Simulation summary

Q: What does MACE-MPA-0 (machine-learned potential) give for Na4O12I3Br in R3?
A: The ΔH$_{f}$ is -1.03 eV per atom.

Q: What does SevenNet-l3i5 (machine-learned potential) give for Ba$_{3}$Sr$_{3}$Pb$_{2}$O$_{2}$ in P$\bar{4}$m2?
A: The elastic constant C$_{44}$ is 16.71 GPa and the Poisson's ratio (Hill) is 0.302.